{"compound": "one Sr atom on free-standing monolayer 1T-HfS2 with one S vacancy in the upper face", "system": "where it lands from above, in a periodic sheet of 47 atoms", "method": "HSE06+rVV10 on r2SCAN+rVV10 geometries", "remark": "the spin state depends on the k-mesh", "highest occupied eigenvalue aligned to the electrostatic vacuum potential on the atom's side [eV]": -4.08, "ε_LUMO relative to E_vac on the atom's side [eV]": -3.81}